According to a collision-limit estimate on CCSD(T)//PBE0-D3(BJ) with Lindemann falloff, the gas-phase reaction CH3NH2 → CH3 + NH2 (remark: not checked against measurements) has a log10 of an upper bound on the rate constant in s⁻¹ (300 °C, in 100 Pa of N2) of -15.9.
According to transition-state theory on r²SCAN-D4//PBE0-D3(BJ) with Lindemann falloff, the gas-phase reaction Ni(CH2CHCH2)Cp → Ni + cyclo[CH(CH2CHCH2)CHCHCHCH] (remark: the same calculation in ωB97M-V missed its lab check on main-group rates; the saddle lies below the separated products; a ground state's spin is unsure; the products need a change of spin) has a log10 of an upper bound on the rate constant in s⁻¹ (300 °C, in 100 Pa of N2) of -20.3.
According to a collision-limit estimate on PBE0-D3(BJ) with Lindemann falloff, the gas-phase reaction MoCp2Cl2 → MoCp2Cl + Cl (remark: not checked against measurements) has a log10 of an upper bound on the rate constant in s⁻¹ (300 °C, in 100 Pa of N2) of -8.2.
At the a collision-limit estimate on PBE0-D3(BJ) with Lindemann falloff level, the gas-phase reaction CH3OH → CH2OH + H (remark: not checked against measurements) shows a log10 of an upper bound on the rate constant in s⁻¹ (300 °C, in 100 Pa of N2) of -20.3.
According to a collision-limit estimate on ωB97M-V//PBE0-D3(BJ) with Lindemann falloff, the gas-phase reaction Cu(acac)2 → Cu(CH3C(O)CHCO)(acac) + CH3 (acac: acetylacetonate) (remark: not checked against measurements) has a log10 of an upper bound on the rate constant in s⁻¹ (300 °C, in 100 Pa of N2) of -9.8.
According to a collision-limit estimate on CCSD(T)//PBE0-D3(BJ) with Lindemann falloff, the gas-phase reaction NbI3 → NbI2 + I (remark: not checked against measurements) has a log10 of an upper bound on the rate constant in s⁻¹ (300 °C, in 100 Pa of N2) of -12.5.
At the a collision-limit estimate on ωB97M(2)//PBE0-D3(BJ) with Lindemann falloff level, the gas-phase reaction CH3CCN(CH3)CH3 → CH3N(CH3)CCCH2 + H (remark: not checked against measurements) shows a log10 of an upper bound on the rate constant in s⁻¹ (300 °C, in 100 Pa of N2) of -16.8.
According to a collision-limit estimate on CCSD(T)//PBE0-D3(BJ) with Lindemann falloff, the gas-phase reaction Al(N(CH3)2)(C2H5)2 → Al(N(CH3)2)(C2H5)(CH2) + CH3 (remark: not checked against measurements) has a log10 of an upper bound on the rate constant in s⁻¹ (300 °C, in 100 Pa of N2) of -11.9.
According to a collision-limit estimate on r²SCAN-D4//PBE0-D3(BJ) with Lindemann falloff, the gas-phase reaction Ru(dmpd)2 → Ru(dmpd) + dmpd (dmpd: 2,4-dimethylpentadienyl) (remark: not checked against measurements) has a log10 of an upper bound on the rate constant in s⁻¹ (300 °C, in 100 Pa of N2) of -16.9.
At the a collision-limit estimate on ωB97M-V//PBE0-D3(BJ) with Lindemann falloff level, the gas-phase reaction AlH2I → AlH2 + I (remark: not checked against measurements) shows a log10 of an upper bound on the rate constant in s⁻¹ (300 °C, in 100 Pa of N2) of -19.5.
According to a collision-limit estimate on ωB97M-V//PBE0-D3(BJ) with Lindemann falloff, the gas-phase reaction Al(C2H5)2(CH3O) → Al(C2H5)(CH3O) + C2H5 (remark: not checked against measurements) has a log10 of an upper bound on the rate constant in s⁻¹ (300 °C, in 100 Pa of N2) of -9.8.
According to a collision-limit estimate on ωB97M(2)//PBE0-D3(BJ) with Lindemann falloff, the gas-phase reaction Co(tmeda)Cl2 → CoCl2 + tmeda (tmeda: tetramethylethylenediamine) (remark: not checked against measurements) has a log10 of an upper bound on the rate constant in s⁻¹ (300 °C, in 100 Pa of N2) of -1.9.
According to a collision-limit estimate on r²SCAN-D4//PBE0-D3(BJ) with Lindemann falloff, the gas-phase reaction Al(CH3CH(CH3)O)Cl2 → Al(CH3CHO)Cl2 + CH3 (remark: not checked against measurements) has a log10 of an upper bound on the rate constant in s⁻¹ (300 °C, in 100 Pa of N2) of -10.1.
According to transition-state theory on ωB97M(2)//PBE0-D3(BJ) with Lindemann falloff, the gas-phase reaction Al(CH3CH(CH2)CH3)2(CH2CHCH2) → Al(CH3CH(CH2)CH3)(CH2CHCH2)(CH3) + CH3CHCH2 (remark: the same calculation in ωB97M-V missed its lab check on main-group rates; a bond opens before this saddle, over an unknown barrier) has a log10 of an upper bound on the rate constant in s⁻¹ (300 °C, in 100 Pa of N2) of -1.0.
According to a collision-limit estimate on ωB97M-V//PBE0-D3(BJ) with Lindemann falloff, the gas-phase reaction CH3N(CH3)CHCH2 → CH3NCHCH2 + CH3 (remark: not checked against measurements) has a log10 of an upper bound on the rate constant in s⁻¹ (300 °C, in 100 Pa of N2) of -7.8.
At the a collision-limit estimate on ωB97M-V//PBE0-D3(BJ) with Lindemann falloff level, the gas-phase reaction MoH2(EtCp)2 → Mo(EtCp)2 + H2 (remark: not checked against measurements; the products need a change of spin) shows a log10 of an upper bound on the rate constant in s⁻¹ (300 °C, in 100 Pa of N2) of 6.7.
At the a collision-limit estimate on PBE0-D3(BJ) with Lindemann falloff level, the gas-phase reaction CH2ICHO → CH2CHO + I (remark: not checked against measurements) shows a log10 of an upper bound on the rate constant in s⁻¹ (300 °C, in 100 Pa of N2) of -3.3.
At the a collision-limit estimate on ωB97M(2)//PBE0-D3(BJ) with Lindemann falloff level, the gas-phase reaction Rh(CH2CHCH2)(CO)2 → Rh(CH2CHCH2)(CO) + CO (remark: not checked against measurements) shows a log10 of an upper bound on the rate constant in s⁻¹ (300 °C, in 100 Pa of N2) of 0.4.
According to a collision-limit estimate on PBE0-D3(BJ) with Lindemann falloff, the gas-phase reaction TiCl3 → TiCl2 + Cl (remark: not checked against measurements) has a log10 of an upper bound on the rate constant in s⁻¹ (300 °C, in 100 Pa of N2) of -25.4.
According to a collision-limit estimate on ωB97M-V//PBE0-D3(BJ) with Lindemann falloff, the gas-phase reaction HMe-amd → CH3NC(CH3)NH + CH3 (HMe-amd: N,N'-dimethylacetamidine) (remark: not checked against measurements) has a log10 of an upper bound on the rate constant in s⁻¹ (300 °C, in 100 Pa of N2) of -11.7.
At the a collision-limit estimate on ωB97M(2)//PBE0-D3(BJ) with Lindemann falloff level, the gas-phase reaction Al(C2H5)2(MeCp) → Al(C2H5)2 + MeCp (remark: not checked against measurements) shows a log10 of an upper bound on the rate constant in s⁻¹ (300 °C, in 100 Pa of N2) of -10.3.
At the a collision-limit estimate on CCSD(T)//PBE0-D3(BJ) with Lindemann falloff level, the gas-phase reaction cyclo[C(CH(CH3)2)CH2CH2CH(CH3)CH2CH] → cyclo[C(CH(CH3)2)CH2CH2CH(CH3)CHCH] + H (remark: not checked against measurements) shows a log10 of an upper bound on the rate constant in s⁻¹ (300 °C, in 100 Pa of N2) of -15.0.
At the a collision-limit estimate on PBE0-D3(BJ) with Lindemann falloff level, the gas-phase reaction Al(Me-amd)Cl2 → Al(Me-amd)Cl + Cl (Me-amd: N,N'-dimethylacetamidinate) (remark: not checked against measurements) shows a log10 of an upper bound on the rate constant in s⁻¹ (300 °C, in 100 Pa of N2) of -28.9.
At the a collision-limit estimate on ωB97M(2)//PBE0-D3(BJ) with Lindemann falloff level, the gas-phase reaction cyclo[CH(CH(CH3)2)CH2CH2CH(CH3)CH2CH2] → cyclo[CH(CH3)CH2CH2CH(CHCH3)CH2CH2] + CH3 (remark: not checked against measurements) shows a log10 of an upper bound on the rate constant in s⁻¹ (300 °C, in 100 Pa of N2) of -13.2.